First-principles data

crystal  system  theory  remark  result
second intermediate in the aqueous cleavage of the Si-Si bond of SiH(SiH3)(OH)-SiH3 (a cluster model of silicon) by water (helped by NH3)  3 further explicit waters, etchant at 1 mol/L, associative path; at this point: with the bond broken and a new group on the center  B3LYP-D4/C-PCM  -  Si–Si distance to the leaving group 4.063 Å
single Si atom on free-standing 1L h-BN with a four-atom vacancy of one N plus its three first neighbours  -  RPBE-D3(0) on r2SCAN+rVV10 geometries  barely checked against measurements  adsorption energy at the most favorable site (isolated-atom reference, positive if exothermic) 7.24 eV; lowest-energy-site energy relative to adsorption on the pristine layer -6.58 eV
Cu(dmap)2 adsorbed on Al-terminated θ-CuAl2(001) precovered with 2.7 C2H5 per nm²  1.83 nm² cell, dmap: 1-dimethylamino-2-propoxide  rev-vdW-DF2  the surface itself rearranges; an adsorbed state may be short-lived  shortest Cu–Al bond length between adsorbate and surface 2.40 Å; shortest O–Al bond length between adsorbate and surface 1.81 Å; shortest N–Al bond length between adsorbate and surface 2.31 Å; maximum C-C bond length within the adsorbate 1.54 Å; Cu-O bond length of the adsorbed species 2.20 Å; length of the longest C-O bond within the adsorbed species 1.45 Å
zinc blende indium phosphide  P-P pair (P_In–P_In), charge +2, atom: P with 4 P at 2.23 to 2.26 Å, part of the defect  PBEsol ΔSCF on r2SCAN geometries  such values missed their lab check, which had only other elements; one k-point can split like atoms by about 0.3 eV  P 2p BE shift vs. pristine crystal 2.76 eV